Calculated properties

According to DD-r2SCAN, the silicon–vacancy complex (Si<sub>Al</sub>–v<sub>N</sub>) in aluminum nitride (total magnetic moment 0 μB for q = -2 and 1 μB for q = -3) (remark: one charge is never the lowest (negative U); one vibration describes it poorly; such barriers missed their lab check, and real ones can be far lower) has a height of the crossing point above the initial-state minimum in the configuration coordinate diagram, electron capture at q = -2 of 0.00 eV and a Marcus-theory energy barrier to electron capture, initial charge -2 of 0.00 eV.
According to r²SCAN, the β polymorph of Ga<sub>2</sub>O<sub>3</sub> (C2/m) with 6.3×10²⁰ sulfur atoms per cm³ in place of 1.11% of its oxygen atoms (periodic neutral doping, site next to 3 Ga atoms (1 tetrahedral), host r2SCAN lattice, without spin-orbit coupling) (remark: not checked against measurements) has a relative conduction band velocity at E<sub>F</sub> assuming one electron per dopant (doped over undoped, with the dopant-array band-folding correction) of 1, a spectral weight of the unfolded conduction band at the level corresponding to one electron per dopant of 98 %, a sulfur admixture in the conduction band at the level reached if each dopant gave one electron of 0.8 % and a wavefunction weight of the undoped conduction band on the replaced atom, at the nominal Fermi level for one electron per impurity atom of 0.6 %.
According to r²SCAN, Au on In's site in bixbyite In2O3 [Ia-3] (on the In site with 6 O neighbours at a mean 2.19 Å, net spin 1 μB at charge +1 and 0 μB at charge 0, in a metastable form at charge +1) (remark: one charge is never the lowest (negative U); the host also self-traps holes; such barriers missed their lab check, and real ones can be far lower) has a classical hole capture barrier at charge 0 from the configuration coordinate diagram of 0.00 eV and a hole capture barrier from Marcus theory (initial charge state 0) of 0.00 eV.
At the r²SCAN level, Hf at the Σ7 (21-30)[0001] symmetric tilt grain boundary in hcp Ru (substituting for Ru 1.1 Å from the boundary plane, one solute atom per 0.61 nm²) (remark: this method missed its lab check) shows an impurity segregation energy with respect to the substitutional position in bulk Ru (negative = attractive) of -0.91 eV.
At the PBEsol ΔSCF on r2SCAN+rVV10 geometries level, a Ga atom (bonded to 3 Br, and to O of the surface) of intact adsorbed GaBr3 on α-cristobalite SiO<sub>2</sub>(101) slab with single (Q3) silanols at a coverage of 4.9 nm⁻² (coverage = 0.61/nm2) (remark: not checked against measurements) shows a Ga 2p3/2 binding energy shift relative to Ga bonded to 3 Br in gas-phase GaBr<sub>3</sub> of -1.37 eV.
According to r²SCAN, the calcium–cadmium complex (Ca<sub>Ga</sub>–Cd<sub>Ga</sub>) in gallium(III) nitride (global-minimum configuration found for each charge state) (remark: not checked against measurements) has a relaxation volume ΔV<sub>rel</sub> of the -1 charge state, Fermi energy at the valence band edge of 19.1 Å3, a relaxation volume of the defect with charge -1, electron chemical potential at the CBM of 13.4 Å3, a change in formation energy per unit tensile biaxial strain in the (001) plane for charge state -1 with the Fermi level at the valence band maximum of -392 meV/%, a rate of change of the formation energy with uniaxial-stress tensile strain along [100], q = -1, Fermi energy at the valence band edge, lowest value over orientations of -137 meV/% and a formation energy change per unit tensile strain under [100] uniaxial stress, highest value over orientations, q = -1, E<sub>F</sub> at the valence band maximum of -130 meV/%.
At the HSE06 level, the carbon–silicon complex (C<sub>O</sub>–Si<sub>Hf</sub>) in ferroelectric orthorhombic hafnia (charge -1, spin 1/2, on the O site with 4 Hf at a mean 2.18 Å, about C1 symmetry, nucleus: O with 4 Hf at 2.11 to 2.29 Å, 2.75 Å from the atom with the most spin) (remark: this charge is never the stable one; the electron may be partly the host's own) shows a Fermi contact hyperfine coupling a<sub>iso</sub> of ¹⁷O of -13.2 MHz, a ¹⁷O anisotropic HFCC A<sub>aniso</sub> (A∥ = A<sub>iso</sub> + 2A_aniso) of -4.60 MHz, a N↑ − N↓ in the atom's Voronoi cell of 0.034 electrons, a s-projected spin magnetization within the atom's PAW sphere of 0.002 electrons and a site-projected net spin of p character (PAW sphere) of 0.020 electrons.
According to HSE06, a Si atom (bonded to 3 O at 1.54 to 1.55 Å; 2.6 Å from the defect's centre; 3.4 Å into the amorphous SiO2 from the interface) at an O vacancy (charge +2; 3.4 Å into the amorphous SiO2 from the interface) in a stack of monoclinic HfO<sub>2</sub>(001) film on an amorphous SiO<sub>2</sub> substrate (remark: one small model of the interface; atoms move off their sites) has a ground-state IAO charge of Si of 1.93 e.
According to PBE0-D3(BJ)/SMD//B3LYP-D4, aqueous-phase Si–N bond cleavage by H2O in the silicon nitride model cluster Si(NH<sub>2</sub>)<sub>2</sub>(OH)-NHSiH<sub>3</sub> (1 extra explicit H2O, pure water, associative mechanism) (remark: this method missed its lab check) has a free energy of the pre-reaction complex with respect to the isolated reactants at 25 °C of 5.9 kJ/mol, a ΔG‡(TS1) relative to separated reactants (Si–O formation + 2 H transfers, 25 °C) of 66.8 kJ/mol, a Gibbs free energy of the first intermediate (adduct) relative to the separated reactants at 25 °C of -8.1 kJ/mol, a relative free energy at 25 °C of the adduct formed as the second intermediate, with the sum of the isolated reactants set to zero of 40.8 kJ/mol, a Gibbs free energy of the third intermediate (adduct) relative to the separated reactants at 25 °C of 32.8 kJ/mol and a G<sub>rel</sub> of the 4th TS (Si–N bond-breaking step, 25 °C, separated reactants as reference) of 35.1 kJ/mol.
At the r2SCAN ΔSCF level, the fluorine–germanium complex (F<sub>O</sub>–Ge<sub>Y</sub>) in cubic yttria [No. 206] (charge 0, on the Y site with 6 O at 2.28 Å, atom: F with 3 Y at 2.25 to 2.42 Å and 2 O at 2.75 to 2.78 Å, part of the defect) (remark: such values missed their lab check, which had only other elements) shows a ΔE<sub>B</sub>(F 1s) relative to F_O (q = +1) of -1.06 eV, an initial-state contribution to the F 1s core-level shift relative to substitutional F on the O site in charge state +1 of -0.99 eV and a final-state contribution to the F 1s core-level shift relative to F on the O site in charge state +1 of -0.07 eV.
At the r2SCAN+rVV10 level, the band of the rock of CH3 bonded to Si (mixed with the bend of NH bonded to two Si; the 3rd highest in wavenumber of 3 such; one mode per cell) at the reacting site after the step N-H* + SiMe3Cl → N-SiMe3* + HCl on β-Si3N4(0001) with 6.0 NH2 and 6.0 NH per nm² (1.5 nm² cell) (remark: such values missed their lab check in r2SCAN+rVV10; the product may have lower forms; less sure, as it couples to atoms that were held) shows a harmonic wavenumber of 667 cm^-1 and a harmonic wavenumber after deuteration (H → D) of 500 cm^-1.
According to r²SCAN, one Sn interstitial in porous carbon-doped oxide (SiCOH) with a methyl-to-Si ratio of 2/3 (E<sub>F</sub> at midgap) (remark: not checked against measurements; the glass is a bond-switching model; a higher charge may be more stable; no lower charge was tried) has a preferred charge state of 0.00 e.
According to optB86b-vdW on r2SCAN geometries, a titanium-for-silicon substitution in niobium disilicide [No. 180] (remark: not checked against measurements) has a solution energy of Ti relative to bulk Ti and bulk Si of 0.95 eV.
According to HSE06, the sulfur–hydrogen complex (S<sub>C</sub>–H<sub>i</sub>) in carbon [No. 227] (global-minimum configuration found for each charge state) has a relaxation volume ΔV<sub>rel</sub> of the -1 charge state, Fermi energy at the valence band edge of 11.2 Å3, a relaxation volume of the defect with charge -1, electron chemical potential at the CBM of 10.4 Å3, a minimum dE_f/dε over defect orientations for biaxial tensile strain in the (001) plane, q = -1, E<sub>F</sub> at the VBM of -715 meV/%, a maximum dE_f/dε over defect orientations for biaxial tensile strain in the (001) plane, q = -1, E<sub>F</sub> at the VBM of -514 meV/%, a rate of change of the formation energy with uniaxial-stress tensile strain along [110], q = -1, Fermi energy at the valence band edge, lowest value over orientations of -604 meV/% and a formation energy change per unit tensile strain under [110] uniaxial stress, highest value over orientations, q = -1, E<sub>F</sub> at the valence band maximum of -104 meV/%.
At the r2SCAN with semicore states level, a Zn atom (bonded to 4 O at 1.96 to 2.04 Å) in a-In-Zn-O (cation ratio In:Zn = 1:2) (pristine structure from quench run 6) (remark: such values missed their lab check; a learned potential made the glass) shows a C_Q (e²qQ/h) of ⁶⁷Zn of -6.7 MHz.
According to RPBE//r2SCAN+rVV10, the etch step (*Si)(*SiH)2SiH + F(g) → (*Si)(*SiH)2Si• + HF(g) (F• taking H) on Si(110), with one H on each top Si atom (1.25 nm² cell) (remark: r2SCAN+rVV10 missed its lab check on barriers; a lower path may exist; no saddle was found; semilocal DFT tends to lower or remove radicals' barriers) has a largest forward energy span between any two states of the reaction profile, including desorption of 0.06 eV.
At the DD-r2SCAN level, the magnesium–titanium complex (Mg<sub>Zr</sub>–Ti<sub>Zr</sub>) in m-zirconium dioxide (global-minimum configuration found for each charge state) (remark: the pair may not be bound; the supercell may bias an open shell's anisotropy; not checked against measurements) shows a minimum principal component of the elastic dipole tensor, charge state -3, Fermi level at the valence band maximum (positive for expansion) of -7.1 eV, an intermediate principal value of the elastic dipole tensor (positive = expansive) for charge state -3, Fermi level at the VBM of -3.3 eV and a maximum eigenvalue of the elastic dipole tensor P<sub>ij</sub> for q = -3 and E<sub>F</sub> = E<sub>VBM</sub> (positive = expansive) of 8.8 eV.
At the RPBE ΔSCF on r2SCAN+rVV10 geometries level, a Ta atom (bonded to 5 Cl, and to N and 2 Ta of the surface) of intact adsorbed TaCl5 on clean c-TaN(100) with a distorted structure (coverage = 0.65/nm2) (remark: its lab check passed, but had no case like this; the thin slab distorts; the surface is metastable, as it has a lower form; the slab is probably too thin, so it may be 0.4 eV off; its calibration, in a metal, may not carry over; less sure for a transition metal in a compound) shows a Ta 4f7/2 binding energy (referenced to the Fermi level, calibrated to one measured line) of 23.61 eV.
According to r2SCAN ΔSCF, the aluminum–strontium complex (Al<sub>Hf</sub>–Sr<sub>Hf</sub>) in HZO [No. 7] (polar orthorhombic phase, Hf and Zr in alternate (001) planes, charge -3, atom: Sr with 8 O at 2.34 to 3.06 Å, part of the defect) (remark: such values missed their lab check, which had only other elements) has a ΔE<sub>B</sub>(Sr 3d) relative to Sr_Hf (q = -2) of 0.21 eV, an initial-state contribution to the Sr 3d core-level shift relative to substitutional Sr on the Hf site in charge state -2 of 0.20 eV and a final-state contribution to the Sr 3d core-level shift relative to Sr on the Hf site in charge state -2 of 0.01 eV.
At the r2SCAN+rVV10 level, a single lead atom on the (111) face of copper shows a shortest adatom–Cu bond length at the global-minimum site of 2.67 Å, a z<sub>ad</sub> − z<sub>top</sub>(clean) at the lowest-energy site of 2.19 Å, a q<sub>Bader</sub> at the most stable adsorption site of 0.40 e, an absolute value of the Hirshfeld-projected spin moment on the adatom, most stable site of 0.00 μ_B and a ΔE<sub>hcp</sub>-fcc of 0.034 eV.
At the r2SCAN+rVV10//rev-vdW-DF2 level, CH<sub>3</sub>CH(CH<sub>3</sub>)NCHCH on the Al-terminated (100) surface of NiAl (remark: the same calculation in rev-vdW-DF2 missed its lab check) shows a formation energy taking CH<sub>4</sub>(g), NH<sub>3</sub>(g) and H<sub>2</sub>(g) as reference states of 2.96 eV.
According to HSE06, V_As + O near the Al<sub>2</sub>O<sub>3</sub>/In<sub>0.5</sub>Ga<sub>0.5</sub>As(001) interface with cation termination (2.0 Å below interface 1 on the In<sub>0.5</sub>Ga<sub>0.5</sub>As side, top Al<sub>2</sub>O<sub>3</sub>/cation-terminated In<sub>0.5</sub>Ga<sub>0.5</sub>As(001) interface) (remark: one site in one model; includes a wider rearrangement of the stack; not checked against measurements) has a passivation energy ΔE<sub>pass</sub> w.r.t. molecular O<sub>2</sub> at E<sub>F</sub> − E<sub>VBM</sub> = E<sub>g</sub>/2 in In<sub>0.5</sub>Ga<sub>0.5</sub>As (< 0 if exothermic) of -2.94 eV and a passivation reaction energy (negative if exothermic) from H2O, releasing H2 (Fermi level at mid-gap of In0.5Ga0.5As) of -0.33 eV.
According to HSE06 on r2SCAN+rVV10 geometries, N-doped monoclinic HfO<sub>2</sub> (P21/c) with N on 3.12% of anion sites and charge-compensating vacancies on 1.56% of O sites (in-plane lattice fixed to that of the (111)-oriented polar phase under 0% biaxial strain, own lowest-energy orientation, Hf<sub>32</sub>O<sub>61</sub>N<sub>2</sub> supercell) (remark: not checked against measurements; the monoclinic phase is strongly distorted) has an energy referenced to the polar Pca21 film of 7.1 meV per formula unit.
At the LDA on r2SCAN+rVV10 geometries level, a Pca2_1 ZrO<sub>2</sub> (100) slab in vacuum (6 cation layers) (polar axis c, 1×2 cell, bare, doped with 1 Al for Zr and 1 F for O per 51 Å² cell, dopants in the middle layers) (remark: not checked against measurements; the doped film is only metastable) shows a doping energy per Al atom with corundum Al2O3 and HF as reservoirs, forming monoclinic ZrO<sub>2</sub> and H<sub>2</sub>O of 0.021 eV per Al and an absolute change in vacuum-level offset upon doping of 0.05 eV.
At the HSE06 on r2SCAN geometries level, a Ga atom (bonded to 4 O; 3.87 Å from the defect) at an O vacancy with one H 4.3 Å away (charge +1; as H on metal; the missing O was bonded to 3 Ga and 1 Zn; the metals nearest to the vacant site are Ga at 2.1 Å, Zn at 2.2 Å, Ga at 2.4 Å, Ga at 2.5 Å and Ga at 3.1 Å) in low-density a-InGaZnO<sub>4</sub> (ρ = 5.53 g/cm³) (remark: such values missed their lab check; a learned potential made the glass; the structure isn't a minimum in HSE06) shows a ⁷¹Ga C_Q of 16.5 MHz.
According to LDA on r2SCAN+rVV10 geometries, a wurtzite Al<sub>0.86</sub>Sc<sub>0.14</sub>N(0001) capacitor with short-circuited Ni(111) electrodes (MFM stack with abrupt interfaces, single-domain FE of 8 cation layers, lower-fraction cation in ordered zigzag chains, FCC nickel strained to the FE lattice) (remark: not checked against measurements) has an out-of-plane electric field E<sub>film</sub> (negative if opposed to the polarization P) of 1.3 MV/cm.
At the level of a collision-limit estimate on PBE0-D3(BJ), the gas-phase reaction ZrCpF3 → ZrCpF2 + F (remark: not checked against measurements) shows a log10 of the upper limit to the high-pressure-limit rate constant (s⁻¹) at 200 °C of -50.3, a log10 of the upper limit to the high-pressure-limit rate constant (s⁻¹) at 300 °C of -38.6 and a log10 of the upper limit to the high-pressure-limit rate constant (s⁻¹) at 400 °C of -30.4.
At the HSE06 at r2SCAN's lattice level, the nitrogen–zirconium complex (N<sub>O</sub>–Zr<sub>La</sub>) in hexagonal lanthana [No. 164] (net charge +3, oxygen site of coordination number 4, defect symmetry C1) shows a nitrogen–oxygen bond distance in the defect center of 1.353 Å.
According to transition-state theory on r2SCAN+rVV10, a single Pt adatom at a close-packed step of Ag(100) (remark: this method missed its lab check on barriers; the adatom is metastable, as it's lower once it enters or rearranges the surface) has a hopping rate per path along the step edge, at its foot, at 25 °C of 310 s⁻¹, a hopping rate per path along the step edge, at its foot, at 100 °C of 31000 s⁻¹, a hopping rate per path along the step edge, at its foot, at 250 °C of 5.8e+06 s⁻¹ and a hopping rate per path along the step edge, at its foot, at 400 °C of 1.1e+08 s⁻¹.
At the ωB97M-V//ωB97X-D3(BJ) level, gaseous Ru(vtms)(CO)3 (name: tricarbonyl(vinyltrimethylsilane)ruthenium) shows a ΔE<sub>relax</sub> (cation, neutral geometry → cation geometry) of -0.86 eV and an anion energy change on relaxation from the neutral geometry (with rearrangement) of -1.26 eV.
According to HSE06, a ruthenium-for-titanium substitution in rutile titania [No. 136] (charge +2, spin 1, about C2 symmetry, nucleus: Ti with 6 O at 1.83 to 2.12 Å, 3.04 Å from the atom with the most spin, mean of 2 alike) has a N↑ − N↓ in the atom's Voronoi cell of 0.005 electrons, a s-projected spin magnetization within the atom's PAW sphere of 0.002 electrons and a site-projected net spin of p character (PAW sphere) of 0.004 electrons.
According to r2SCAN+rVV10, the reaction Hf-O + H2 → Hf-H + H-O of one molecule with one Hf-O bond in amorphous Hf2Si2O5N2 (at one 2.17 Å bond picked as typical, with the attacked Hf bonded to 6 O and 1 N, and the leaving O to 1 Si and 2 Hf at angles of 98° and 121° to the bond, with the molecule beside it, before it reacts) (remark: a learned potential made the glass) has a Hf–O distance for the scissile bond (attacked to departing atom) of 2.17 Å, a Hf···H separation of the attacked centre and the guest molecule's attacking atom of 3.69 Å, an interatomic distance between the reacting molecule's attacking H and the migrating H of 0.76 Å and a d(O_leaving–H_transferred) of 2.36 Å.